DFT results

Compound & Symmetry & Case & Functional & Remark & Result & experimental value \\
\hline
CrSi2-type tantalum digermanide & - & - & MACE-MPA-0 (machine-learned potential) & - & formation energy -0.23 eV per atom & - \\
(10-10) alpha-hafnium surface & - & 5.5 Å slab & DFT (PBEsol) & - & mean distance to the nearest neighbour 2.959 Å; distance between the film's outermost nuclei 3.338 Å; shortest distance between two atoms 2.959 Å & - \\
BiSbSTe2 & - & sheet & HSE06 hybrid DFT & - & calculated widest gap near the Fermi level 1.208 eV; calculated gap between filled and empty levels 1.208 eV & - \\
monoclinic zirconium hafnium tin telluride Zr2HfSnTe8 & P2/m, #10 & sheet, 2 ML & PBE+D3(BJ) & - & density of states within about 0.2 eV of the Fermi level 0.329 states/eV per atom & - \\
α-cristobalite GeO2 & P41212 & (001) surface, 10.8 Å film & vdW-DF & doubtful: it includes the strain energy of another functional's geometry & surface energy 1.36 J/m² & - \\
tetragonal hafnium niobium oxide HfNbO4 & P-4m2, #115 & - & DFT (PBEsol) & - & volume 10.5 Å³ per atom & - \\
cubic Cd4SeS3 & P-43m, #215 & - & DFT (PBEsol) & - & volume 25.6 Å³ per atom & - \\
orthorhombic lanthanum gallium aluminum arsenide La2GaAl2As & Imm2, #44 & neutral arsenic antisite on the gallium site (As(Ga)), 30-atom simulation cell, with respect to the elemental phases & DFT (PBE) & doubtful: it includes the strain energy of another functional's geometry & formation energy -0.09 eV & - \\
triclinic scandium yttrium gallium nitride Sc6YGaN8 & P-1, #2 & - & r2SCAN meta-GGA & - & density 4.803 g/cm³; mean distance to the nearest neighbour 2.230 Å; lattice constant a 5.561 Å; lattice constant b 6.410 Å; lattice constant c 6.414 Å; mean distance from Y to its 6 nearest neighbours 2.326 Å & - \\
(0001) beta-silicon nitride surface & - & 7.3 Å slab & LAK & - & ionization potential 6.02 eV & - \\
(001) monoclinic gold indium antimonide AuIn2Sb2 surface & P2/c, #13 & 8.6 Å slab & PBE+D3(BJ) & - & calculated band gap 0.00 eV & - \\
trigonal Cd6SeS2Te3 & P31m, #157 & - & Stillinger-Weber (force field) & - & bulk modulus 48 GPa & - \\
hexagonal chromium nitride (CrN) & P-6m2, #187 & - & vdW-DF-C09 & - & density of states within about 0.2 eV of the Fermi level 0.694 states/eV per atom; mean Fermi velocity 3.384 10⁵ m/s & - \\
zinc-blende gallium phosphide & F-43m, #216 & neutral gallium antisite on the phosphorus site (Ga(P)), simulation box of 32 atoms & SCAN & doubtful: the moment doesn't fit the electron count, so bands are partly filled on this k-mesh & net spin moment of the cell 0.889 μB; largest spin moment on one atom 0.113 μB & - \\
monoclinic titanium vanadium telluride TiVTe4 & P2/m, #10 & - & HSE06 hybrid DFT & - & net magnetic moment 0.26 μB per atom & - \\
(11-20) rhombohedral lead cadmium telluride PbCdTe2 surface & R-3m, #166 & 8.8 Å slab & PW91 & doubtful: it includes the strain energy of another functional's geometry & surface energy 0.13 J/m² & - \\
(010) orthorhombic tin monosulfide surface & Pnma, #62 & 6.0 Å slab & DFT (PBE) & - & surface energy 0.39 J/m² & - \\
(11-20) trigonal magnesium zinc oxide MgZnO2 surface & P3m1, #156 & 9.8 Å slab & rSCAN & - & ionization potential 6.04 eV & - \\
(10-11) rhombohedral intermetallic Pd2Cu3 surface & R-3m, #166 & 4.7 Å slab & DFT (PBE) & - & work function 4.93 eV & - \\
Ga2AlAs3 & P3m1 & (11-20) surface, 6.1 Å film & DFT (PBE) & - & ionization potential 5.14 eV & - \\
trigonal CdHgSeTe & P3m1, #156 & - & DFT (PBEsol) & - & volume 31.6 Å³ per atom & - \\
zinc-blende ZnSe & F-43m & (110) surface, 13.9 Å film & DFT (PBEsol) & - & ionization potential 5.65 eV & ionisation energy = 6.82 eV ((110) face, photothreshold) \\
(100) orthorhombic GeSiO4 surface & Cmmm, #65 & 12.3 Å slab & r2SCAN meta-GGA & - & electron affinity 4.70 eV & - \\
monoclinic antimony tribromide (SbBr3) & C2/m, #12 & - & PBE0@PBE & - & calculated widest gap near the Fermi level 3.671 eV; calculated gap between filled and empty levels 3.671 eV & - \\